First-principles data

Ti4NbCo in P4/mmm by HSE -> transverse speed of sound in a polycrystal 3.134 km/s, elastic Debye temperature 412.5 K
ordered KYSe₁.₅S₀.₅ in Cm by PET-OMat-S (machine-learned potential) -> transverse speed of sound in a polycrystal 2.369 km/s, elastic Debye temperature 254.8 K
AgInGa₄Te₃SSe₄ in Cm by GGA-PBEsol -> transverse speed of sound in a polycrystal 1.744 km/s, elastic Debye temperature 194.1 K
ordered In₀.₂₅Al₀.₇₅As₀.₅Sb₀.₅ in R3m by GGA-PBEsol -> transverse speed of sound in a polycrystal 2.589 km/s, elastic Debye temperature 285.3 K
ordered Hf₀.₂₅Zr₀.₇₅TaN in I4mm by PET-OMat-S (machine-learned potential) -> transverse speed of sound in a polycrystal 2.922 km/s, elastic Debye temperature 398.1 K
KRbLaYS₄ in P2/m by HSE -> transverse speed of sound in a polycrystal 2.694 km/s, elastic Debye temperature 291.6 K
Be2Mg2STe3 in Pmm2 by BLYP+D4 -> transverse speed of sound in a polycrystal 2.374 km/s, elastic Debye temperature 271.9 K
LuGa₂N₃ in Imm2 by GGA-PBEsol -> transverse speed of sound in a polycrystal 2.711 km/s, elastic Debye temperature 386.5 K